{"compound": "K3B6O10Br", "space_group": "R3m, no. 160", "system": "F on the O site (F_O), site 9b at 0.22 0.78 0.49", "method": "HSE", "transition level above valence band (+1/-1) [eV]": 4.52, "transition level below conduction band (+1/-1) [eV]": 2.13}
{"compound": "alpha-CaF2", "system": "O-Na pair (O_F–Na_Ca)", "method": "PBE0", "remark": "the host may rearrange around Na_Ca–O_F(+1)", "transition level above valence band (+2/+1) [eV]": 1.17}
{"compound": "4H-SiC", "space_group": "P63mc, no. 186", "system": "Ba on the C site (Ba_C), site 2b at 1/3 2/3 0.44", "method": "DD-RSH-CAM", "remark": "further charges may be stable", "transition level above valence band (+4/+3) [eV]": 0.74, "transition level below conduction band (+4/+3) [eV]": 2.62, "transition level above valence band (+3/+2) [eV]": 1.18, "transition level below conduction band (+3/+2) [eV]": 2.18, "transition level above valence band (+2/+1) [eV]": 2.00, "transition level below conduction band (+2/+1) [eV]": 1.36}
{"compound": "Sr3(BO3)P", "space_group": "P63/mmc, no. 194", "system": "P vacancy (V_P)", "method": "HSE", "transition level above valence band (+2/+1) [eV]": 0.88, "transition level below conduction band (+2/+1) [eV]": 2.03, "transition level above valence band (+1/0) [eV]": 2.64, "transition level below conduction band (+1/0) [eV]": 0.27}
{"compound": "1T-ZrS2", "system": "N on the S site (N_S)", "method": "HSE", "remark": "further charges may be stable", "transition level above valence band (+1/-1) [eV]": 0.06, "transition level below conduction band (+1/-1) [eV]": 1.65}
{"compound": "ZnBe3Se4", "space_group": "P-43m, no. 215", "system": "Se vacancy (V_Se)", "method": "HSE", "remark": "further charges may be stable", "transition level above valence band (+2/0) [eV]": 1.51, "transition level below conduction band (+2/0) [eV]": 2.05, "transition level above valence band (0/-1) [eV]": 2.92, "transition level below conduction band (0/-1) [eV]": 0.64, "transition level above valence band (-1/-2) [eV]": 3.23, "transition level below conduction band (-1/-2) [eV]": 0.33}
{"compound": "MgGa2SiN4", "space_group": "I-42m, no. 121", "system": "Mg-on-Ga antisite (Mg_Ga)", "method": "HSE", "remark": "further charges may be stable", "transition level above valence band (0/-1) [eV]": 0.51, "transition level below conduction band (0/-1) [eV]": 3.68}
{"compound": "beta-Ga2O3", "space_group": "C2/m", "system": "Li on Ga's site next to interstitial Li", "method": "r²SCAN", "transition level above valence band (+1/0) [eV]": 0.19, "transition level above valence band (0/-1) [eV]": 0.37}